DFT results

Within r2SCAN, initial state alone, Zr2N (P42/mnm) (element: Zr) is found to have a mean initial-state E_B(Zr 3d5/2) of 178.65 eV and a span of 3d5/2 core-level energies over all zirconium sites without final-state effects of 0.00 eV.